DFT results

[r2SCAN-L] SeSn2TaTe7V (Pm): R at 589 nm = 41.04 %, index of refraction n for 589 nm light = 2.816, extinction coefficient k at 589 nm = 2.131, index of refraction n for 193 nm light = 1.230, extinction coefficient k at 193 nm = 1.964